crystal, space group, method, cell volume per atom [Å³ per atom]
AuNbTi2, Fm-3m, OFR2, 16
ZnCd5SSe5, R3, GGA-PBEsol, 26
In3Ga2As2Bi3, R3m, r2SCAN meta-GGA, 32
ordered Cd0.75Zn0.25Te, Amm2, GGA-PBEsol, 33